Computed values

## Ba2CePaS6 [P21/c]
r2SCAN+rVV10 results
distance to the next valence band of its spin: 0.00 eV
distance to the valence top of the other spin: 1.92 eV